Crystal, Theory, Minimum adsorbate–surface Ta–N distance [Å], Shortest bond from adsorbate Ta to surface Ta [Å], Internal C-H bond length of the adsorbate [Å], Internal Ta-O bond length of the adsorbate [Å], Internal C-O bond length of the adsorbate [Å]
Ta(CH3O) on N-terminated ε-TaN(10-11), rev-vdW-DF2, 2.02, 2.87, 1.10, 1.88, 1.41